Simulation summary

Within r2SCAN+D3(BJ), a (10$\bar{1}$1) slab of Ba$_{2}$N (#166) (16.8 Å film) is found to have an electron work function of 2.02 eV. Within HISS, a (11$\bar{2}$0) slab of BaInTeO$_{6}$ (#149) (8.2 Å film) is found to have an electron work function of 8.08 eV. The Cd$_{Sc}$ defect in a sheet of Sc$_{2}$Se$_{3}$ (1 in 14) was studied in HSE06 (remark: doubtful), where its electron work function equals 7.06 eV. The (100) surface of LaRuGe3 (I4mm) (6.6 Å film) was studied in HSE06, where its electron work function equals 4.02 eV. Within LDA, a (110) slab of TiNbMoZn (#99) (4.6 Å film) is found to have an electron work function of 4.15 eV. Within r2SCAN+D3(BJ), a (11$\bar{2}$0) slab of AlB$_{2}$ (#191) (9.0 Å film) is found to have an electron work function of 4.87 eV. A (110) slab of CoNiSi (#62) (4.4 Å film) was studied in PBEsol+SOC, where its electron work function equals 4.88 eV. Within LDA, the (100) surface of InAlAsSb (Pmmn) (7.5 Å film) is found to have an electron work function of 4.38 eV. The (110) surface of La2Fe2P2N (C2/m) (6.9 Å film) was studied in r2SCAN+rVV10, where its electron work function equals 2.25 eV. Within r2SCAN, a (0001) slab of Ta$_{2}$MoCo$_{9}$ (#164) (18.6 Å film) is found to have an electron work function of 5.08 eV. Within LDA, a thin film exposing the (0001) face of RuIr$_{2}$Co$_{2}$ (about 10 Å thick (on the ordered crystal's own axes), with Rh for the outermost Ir) is found to have an electron work function of 5.37 eV. A (110) slab of LiTiFePt (#216) (8.3 Å film) was studied in PBEsol, where its electron work function equals 3.72 eV. Within PBEsol+D3(BJ), a (100) slab of BaGaAl (#129) (11.1 Å film) is found to have an electron work function of 2.77 eV. Within HSE06, a (11$\bar{2}$0) slab of LuPtP (#187) (8.1 Å film) is found to have an electron work function of 4.01 eV. Within PBEsol, the (110) surface of VWFe2 (P4/mmm) (7.8 Å film) is found to have an electron work function of 4.79 eV. Within PBEsol, a (11$\bar{2}$0) slab of Ni$_{2}$AuInSb (#156) (8.5 Å film) is found to have an electron work function of 4.63 eV. Within r2SCAN, a (110) slab of TiNbV (#129) (8.9 Å film) is found to have an electron work function of 4.59 eV. A thin film exposing the (10$\bar{1}$0) face of MgY$_{3}$N (about 8 Å thick ({211} on the underlying cubic axes), with Lu for the outermost Y) was studied in vdW-DF-cx, where its electron work function equals 2.26 eV. Within r2SCAN, a thin film exposing the (100) face of SrMgAg (about 8 Å thick (on the ordered crystal's own axes)) is found to have an electron work function of 3.38 eV. A thin film exposing the (11$\bar{2}$0) face of CoPt$_{2}$Ni$_{2}$Si$_{4}$ (about 8 Å thick, with Mo for the outermost Co) was studied in r2SCAN, where its electron work function equals 4.88 eV. Within PBEsol, a (11$\bar{2}$0) slab of AgZnGa (#156) (4.4 Å film) is found to have an electron work function of 4.39 eV. A (010) slab of Ba$_{2}$CaIn$_{2}$Sb$_{4}$ (#12) (10.2 Å film) was studied in N12, where its electron work function equals 3.29 eV. Within vdW-DF3-opt1, a (11$\bar{2}$0) slab of Ti$_{4}$InGeN$_{2}$ (#187) (7.6 Å film) is found to have an electron work function of 3.78 eV. Within LDA, a (100) slab of AuSnSb$_{2}$ (#65) (8.8 Å film) is found to have an electron work function of 4.73 eV.